1. A-type La₂O₃, interstitial Cl atom (Clᵢ): r²SCAN (remark: the guest may have taken a host atom's site; this charge state isn't settled) nearest-neighbour distance d_NN of Cl (neighbour: La), charge +2 2.88 Å, nearest-neighbour distance d_NN of Cl (neighbour: La), charge 0 2.90 Å